Calculations on the etch step (*O)3Si(CH3) + H2O(g) → (*O)2Si(CH3)(OH) + *OH (H2O breaking the Si-O back bond) on hydroxylated (101) face of α-cristobalite (SiO2) bearing 4.9 Q³ silanols per nm² (1.63 nm² surface cell) with RPBE//r²SCAN+rVV10 (remark: r2SCAN+rVV10 missed its lab check on barriers) yield an energy barrier from the adsorbed reactants to the transition state of 2.27 eV. With HSE06-D3(BJ)//r²SCAN+rVV10, we obtain for the etch step Cl2(g) → Cl (on its neighbour Ge) + Cl (on the site's own Ge), with the surface's Ge-Ge (the named bond) parted (the first reaction of Cl2 near the Ge-Ge back bond of (*Ge)2GeF2; once the site has reacted with 1 F2) on (111) surface of germanium with one F atop every top-layer Ge atom (1.25 nm² surface cell) (remark: r2SCAN+rVV10 missed its lab check on barriers; an adsorbed atom starts beneath the surface; another bond may react more easily) an intrinsic activation energy (relative to the adsorbed reactant) of 0.98 eV, an ETS − E_separated reactants of 0.76 eV, a transition-state energy relative to the final state, ETS − EFS of 2.22 eV and a largest cumulative energy rise between any state and a later one on the reaction pathway of 0.98 eV. With r²SCAN+rVV10, we obtain for the reaction SiH2Cl* → SiH2* + Cl* (decomposition of an adsorbed fragment; the group's Cl moves to a surface Si atom that is three or more bonds from its site, and its Si atom bonds to a surface Si atom that is two bonds from its site) at the two atoms of one dimer (Si-SiH2Cl and Si-Cl) on otherwise clean Si(001)-2×1 under −1.5% in-plane strain (2.29 nm² surface cell) (remark: this method missed its lab check on barriers; a state with two lone dangling bonds may have a lower, spin-polarized form; the reference surface relaxed to a lower form) a ΔE‡ of 0.48 eV and a reverse barrier height Eb,rev of 1.04 eV.